CoCu in P4/nmm, No. 129; EAM (force field); single-crystal elastic constant C44 85.75 GPa; isotropic Poisson ratio (VRH) 0.316; v_L (polycrystal) 4.898 km s⁻¹; shear sound speed (polycrystalline) 2.542 km s⁻¹; elastic-constant Debye temperature T_D 375.1 K